Calculated properties

1. hydroxylated (-111) facet of m-ZrO<sub>2</sub> bearing 2.3 terminal and 2.3 bridging OH groups plus 2.3 adsorbed H<sub>2</sub>O per nm², surface O atom (bonded to H and Zr, and to Zn of the adsorbate; level with the adsorbate-free surface's top heavy atom) beside the adsorbed product of the step O-H* + ZnEt2 → O-ZnEt* + C2H6, 0.75 nm⁻² coverage: PBEsol ΔSCF on r²SCAN+rVV10 geometries (remark: its lab check passed, but had no case like this; the product may have lower forms) O 1s binding energy (referenced to the vacuum level of the adsorbate-free surface, calibrated to one measured line) 535.94 eV, O 1s relative binding energy (substrate line set to zero) 1.29 eV
2. elementary step N<sub>2</sub>H<sub>4</sub>* ⟶ NH<sub>2</sub>NH* + H* on an Ir(111) surface precovered with hexafluoroacetylacetonate at 1.9 nm⁻², 1.61 nm² cell, hfac: hexafluoroacetylacetonate: RPBE//rev-vdW-DF2 (remark: the barrier may be too high, as the path starts above the reactants' lowest state; the clean surface's cell may differ in width) coverage-induced shift of the transition-state energy from its clean-surface value, both relative to the gas phase 0.10 eV
3. rock-salt phase of GaN containing 18.8 at.% Ca (cation basis) with a compensating N-site vacancy fraction of 6.25%, zero stress, one Ga<sub>39</sub>Ca<sub>9</sub>N<sub>45</sub> special quasirandom structure (SQS): DFT (PBEsol) (remark: the same calculation in HSE06 missed its lab check) calculated energy band gap (counting any defect levels) 0.85 eV
4. Nb6 cluster adsorbed on graphene, most favorable adsorption geometry found, cluster unreacted with the surface: r²SCAN+rVV10 (remark: this method missed its lab check) energy per atom to break the cluster up completely into isolated adatoms on the surface 2.97 eV, E<sub>f</sub>/atom, referenced to the bulk metal 2.49 eV, energy released per atom on forming the adsorbed cluster from free gas-phase atoms (positive if exothermic) 4.27 eV, binding energy relative to separate adsorbed clusters of 4 and 2 atoms (positive if bound) 5.54 eV, binding energy relative to separate adsorbed clusters of 3 and 3 atoms (positive if bound) 4.71 eV
5. SiH3(NMe2) adsorbed on AlN(0001), with OH on three in four of the top Al atoms and H2O on the rest, molecular adsorption, coverage 1.00 nm⁻²: r²SCAN+rVV10 (remark: the slab has an unscreened polarization field; the surface is metastable, as it has a lower form; at best metastable, as a reacted form is lower in r2SCAN+rVV10) length of the shortest O-H···N H-bond, measured from the surface H atom to the acceptor 1.52 Å, largest Δr(Si–N) upon adsorption 0.051 Å, largest Δr(C–N) upon adsorption 0.024 Å, largest Δr(Si–H) upon adsorption -0.021 Å
6. single Ni-for-Ta substitution 3.3 Å deep in the N-terminated ε-TaN(10-11) slab: rev-vdW-DF2 (remark: this method missed its lab check on pure metals) energy of substituting an atom from ferromagnetic solid nickel for tantalum, with the removed atom going to solid tantalum 3.18 eV
7. short-circuited Ir(110)/Hf<sub>0.5</sub>Zr<sub>0.5</sub>O<sub>2</sub>(001)/Ir(110) capacitor with a polar Pca2_1 film, 8 cation planes in the ordered alloy film, lattice mismatch taken up by straining the fcc iridium, sharp-interface monodomain model, polarization relative to the cubic fluorite parent: LDA on r²SCAN+rVV10 geometries (remark: the same calculation in r2SCAN+rVV10 missed its lab check; includes any change in the interface's bonding) n-type Schottky barrier for P away from the electrode relative to P toward it -0.35 eV
8. aqueous Al–As oxidation reaction between Br2 and the AlCl2(H2O)–AsH2 molecular cluster model of AlAs, 3 additional explicit water molecules, 1 M etchant, stepwise oxidation: PBE0-D3(BJ)/SMD//B3LYP-D4 (remark: this method missed its lab check; no saddle was found, so a constrained structure stands in for it; includes the metal's uptake of water; the metal may hold too few waters) Gibbs energy of the first transition state relative to the separated reactants, As-Br forms and Br-Br breaks, 25 °C -12.5 kJ/mol
9. reaction HCOOH* → HCO* + OH* on Ru(0001) precovered with 2.9 tmm per nm², 1.02 nm² cell, tmm: trimethylenemethane: harmonic transition-state theory on r²SCAN+rVV10//rev-vdW-DF2 (remark: the same calculation in rev-vdW-DF2 missed its lab check on clean surfaces' barriers; any barrier to entering the layer is left out) log10 of the reactive sticking coefficient at 300 °C, neglecting site blocking by the layer 0.0
10. the aqueous conversion of [Ga(CH2N5)(CH3N5)(OH)2(H2O)] (trigonal bipyramidal, singlet, ligand bound by 2 ring N, protonated at ring N) to [Ga(CH2N5)(CH3N5)(OH)2(H2O)2] (octahedral, singlet, ligand bound by 2 ring N, protonated at ring N), balanced by liquid water; ligand, in any protonation state: 5-aminotetrazolate: ωB97M-V/SMD//B3LYP-D4 with 12 explicit outer waters and a learned potential's vibrations (remark: not checked against measurements; unsure by about 10 kJ/mol) ΔG° at 25 °C 6.0 kJ/mol
11. otherwise adsorbate-free AlAs(110), reaction H* + H* → H2(g) (recombinative desorption) at two bonded surface atoms (Al-H and As-H), calculated in a cell of 1.36 square nanometers: rev-vdW-DF2//r²SCAN+rVV10 (remark: not checked against measurements) ΔE<sub>rxn</sub> (to separated products) 0.14 eV, energy change to the adsorbed products, before desorption 0.06 eV, desorption energy of the gas-phase product 0.08 eV
12. WSe<sub>2</sub> (tungsten diselenide) in P6<sub>3</sub>/mmc, 2H structure, tensile strain applied along [10-10], other strain components free to relax: r²SCAN+rVV10 gap between the layers (at 27.5% tensile strain) 3.155 Å, gap between the layers (at 30% tensile strain) 3.142 Å, gap between the layers (at 32.5% tensile strain) 3.143 Å
13. zinc-blende GaAs in F-43m, B on Ga's site next to a vacancy of As, net spin 0 μB at charge +1 and 1 μB at charge 0, in a metastable form at charge 0: HSE06 + one-dimensional multiphonon theory (remark: other routes probably dominate; such values missed their lab check badly, and real capture can be far faster) σ<sub>n</sub>(T = 300 K) for direct multiphonon capture of an electron at a defect of charge +1 2.7e-15 cm², σ<sub>n</sub>(T = 150 K) for direct multiphonon capture of an electron at a defect of charge +1 1.6e-15 cm², σ<sub>n</sub>(T = 450 K) for direct multiphonon capture of an electron at a defect of charge +1 4.2e-15 cm², direct multiphonon electron capture coefficient at 300 K for the defect in charge state +1 1.3e-07 cm³/s, apparent activation energy for thermally activated electron capture, from σ<sub>n</sub>(T) near 300 K, capture at charge +1 0.03 eV
14. monoclinic (P21/c) Hf0.5Zr0.5O2 with Y on 12.5% of the cation sites and F on 6.25% of the anion sites, stress-free, one quasi-random Hf14Zr14Y4O60F4 cell: r2SCAN meta-GGA mean static k value at fixed strain 17.9, lowest principal low-frequency permittivity at constant strain, electronic plus ionic 15.3, intermediate principal component of the static permittivity tensor (clamped) 18.8, highest principal component of the static clamped-strain permittivity 19.7
15. bare β-Si<sub>3</sub>N<sub>4</sub>(10-10) after 2 N → 3 O substitution at 3.0 nm⁻², recoil ejection of Si from the surface, θ = 0° kick along the outward normal to Si, anchored by 1 Si-N and 3 Si-O bonds, 1.04 Å below the highest atom, 1.32 nm² cell, 0 K: r2SCAN meta-GGA silicon–nitrogen bond length to the surface before the kick 1.74 Å, pre-kick mean Si-O bond length to the surface 1.68 Å, atoms-in-molecules (AIM) charge on the kicked Si before the impulse 3.16 e, average QTAIM charge of the N atoms directly bonded to it before the impulse -2.28 e, average QTAIM charge of the O atoms directly bonded to it before the impulse -1.60 e
16. CoCp2 adsorbed on bare Pt(111), molecular adsorption, coverage 0.94 nm⁻²: r²SCAN+rVV10 (remark: this method missed its lab check; partly dissociated, with a bond stretched by over 18%) adsorption energy (negative if bound) -3.06 eV
17. H<sub>2</sub>O<sub>2</sub>/HF oxidation of the Ge-H bond in the germanium cluster model Ge(GeH<sub>3</sub>)<sub>3</sub>-H, in water, concerted oxidation pathway, 3 extra explicit waters, 1 mol L⁻¹ pre-associated etchant: PBE0-D3(BJ)/SMD//B3LYP-D4 (remark: this method missed its lab check) free energy of the pre-reaction complex with respect to the isolated reactants at 25 °C 20.0 kJ/mol, activation Gibbs energy ΔG‡ with respect to separated reactants, Ge–O and H–O bonds forming, Ge–H and O–O bonds breaking, H transfer, 25 °C 108.6 kJ/mol, Gibbs free energy change from the separated reactants to the product complex at 25 °C -339.6 kJ/mol
18. NiSi (nickel monosilicide) in Pnma, free-standing (001) slab, 1.11 nm thick,, 16 atomic layers thick, terminated on each side by Si 0.59 Å above the next Ni plane before relaxation, ordered top-side H adsorption at 5.9×10¹⁴ atoms/cm², [100] transport at 300 K: PBEsol on rescaled r²SCAN geometries (remark: not checked against measurements) ballistic conductance divided by width (G<sub>b</sub>/W) 5.32 G₀/nm, specific ballistic conductance G<sub>b</sub>/A 0.371 ×10¹⁵ S/m², per-area ballistic conductance ratio (G/A)/(G/A)_bulk 0.567, conductivity normalised by its bulk value at the same constant τ 0.300, G<sub>bal</sub>/G<sub>bal</sub>,clean along the same crystal direction 0.853
19. RhSi (rhodium silicide) in Pnma, Fe diffusion via vacancies, Rh sublattice, paired with V_Rh, lattice parameters b < a < c: r2SCAN meta-GGA (remark: this method missed its lab check; an upper bound) E<sub>a</sub> for diffusion at constant c<sub>v</sub> 2.69 eV
20. Ni_Si in C54-TiSi<sub>2</sub>(131) (Si/Ti termination, site depth 2.8 Å), lattice parameters a < b < c: rev-vdW-DF2 Ni height above the topmost atoms of the clean surface -2.86 Å, off-centre displacement of the nickel atom 0.07 Å, minimum Ni–Si interatomic distance 2.36 Å, minimum Ni–Ti interatomic distance 2.60 Å, net charge on nickel (Bader partitioning) -0.60 e, maximum host-atom displacement 0.32 Å
21. decomposition of Al(CH<sub>3</sub>)<sub>3</sub>* to Al(CH<sub>3</sub>)<sub>2</sub>* + CH<sub>3</sub>* on CH<sub>3</sub>-covered Al/Ni-terminated NiAl(110) at 7.5 CH<sub>3</sub>/nm², 0.94 nm² of surface per periodic cell: harmonic transition-state theory on rev-vdW-DF2 (remark: this method missed its lab check on clean surfaces' barriers; the layer rearranges into a higher form than its reference, and a lower one may exist; an adsorbed state may be short-lived; the layer rearranges into a lower form than its reference; the layer has a lower arrangement that the search missed; the barrier may be too high, as the path starts above the reactants' lowest state; the saddle has no imaginary mode on a rigid slab) common logarithm of the rate constant of the back reaction in s⁻¹ per site, at 300 °C and unit coverages 3.7
22. Sb_2 adsorbed on pristine CoSi<sub>2</sub>(111) with an outermost Si-Co-Si trilayer, lowest-energy structure lying parallel to the surface: r²SCAN+rVV10 minimum Sb-Sb interatomic distance in the cluster 3.00 Å, min. distance to a surface cobalt atom 2.60 Å, cluster net charge from Bader analysis 0.23 e, sum of the Hirshfeld spin moments of the cluster atoms 0.0 Bohr magnetons, adhesion energy of the cluster to the support, without cluster relaxation energy (positive = attractive) 5.55 eV
23. the gas-phase protolysis WOF4 + (CH3)2NNH2 → WO(CH3N(CH3)NH)F3 + HF: transition-state theory with Eckart tunneling on PBE0-D3(BJ)//ωB97X-D3(BJ) (remark: the same calculation in ωB97M-V missed its lab check on rates; overstated, as the saddle lies below the reactants) log₁₀ of the rate coefficient in cm³ molecule⁻¹ s⁻¹ at 100 °C in the high-pressure limit -13.6, log₁₀ of the rate coefficient in cm³ molecule⁻¹ s⁻¹ at 200 °C in the high-pressure limit -14.0, log₁₀ of the rate coefficient in cm³ molecule⁻¹ s⁻¹ at 300 °C in the high-pressure limit -14.2, log₁₀ of the rate coefficient in cm³ molecule⁻¹ s⁻¹ at 400 °C in the high-pressure limit -14.4
24. alpha-Al2O3 in R-3c, As on Al's site, net spin 1 μB at charge -3 and 0 μB at charge -4, in a metastable form at charge -3: r2SCAN meta-GGA (remark: one charge is never the lowest (negative U); an unsure charge correction; such energies were too low in their lab check) optical ionization energy (vertical) for electron detrapping from charge -4 2.75 eV, E<sub>em</sub> for hole capture at q = -4 (vertical, if radiative) 4.40 eV